{"compound": "rutile SnO2", "system": "substitutional Ag on the Sn site, charge -1, spin 1, about D2h symmetry, nucleus: Sn with 6 O at 2.06 to 2.07 Å, 5.86 Å from the atom with the most spin, mean of 12 alike", "method": "r2SCAN on HSE06 geometries", "remark": "the isotropic part lacks core polarization", "Fermi contact term of the ¹¹⁹Sn hyperfine interaction [MHz]": 2.90, "A_dip(¹¹⁹Sn) (A∥ = A_iso + 2A_dip) [MHz]": -0.17}